According to DFT (r2SCAN), a (110) film of Zr2TiCu (about 11 Å thick, with Au for the outermost Cu) has an electronic DOS in a window of about ±0.2 eV centered on the Fermi energy of 1.053 states/eV per atom.
At the mBEEF level, the (100) surface of LaRhNP [P4/nmm] (7.8 Å film) shows a vacuum work function of 3.13 eV.
According to WC, the (10-10) facet of intermetallic MgSc2Pd3 [#164] (4.0 Å thick film) (remark: doubtful: it includes the strain energy of another functional's geometry) has a specific surface energy of 1.59 J m⁻².
At the hybrid DFT (HSE06) level, a lead-for-tin substitution (site 2 of 3) in intermetallic CaNb6Sn6 [#191] (site fraction 1/18) shows an electronic DOS in a window of about ±0.4 eV centered on the Fermi energy of 0.355 states/eV per atom.
At the DFT (r2SCAN) level, a strontium-for-barium substitution in Ba2AuSb (barium gold antimonide) [#123] (with 25% strontium) shows an electronic DOS in a window of about ±0.4 eV centered on the Fermi energy of 0.329 states/eV per atom.
According to hybrid DFT (HSE06), the (100) surface of Pt5Ag4 [I4/mmm] (8.5 Å film) (remark: doubtful: it includes the strain energy of another functional's geometry) has a specific surface energy of 1.67 J m⁻².
According to DFT-LDA, HfTiPt9In [I4/mmm] has an electronic DOS in a window of about ±0.4 eV centered on the Fermi energy of 0.419 states/eV per atom.
At the hybrid DFT (HSE06) level, a (001) slab of intermetallic Pd3AuSn (thickness t ≈ 9 Å (ordered-cell indices), Sb substitution at the outermost Sn sites) shows a calculated band gap of 0.00 eV.